Simulation summary

SiGe (P3m1) | Tersoff (force field) | compression modulus: 86 GPa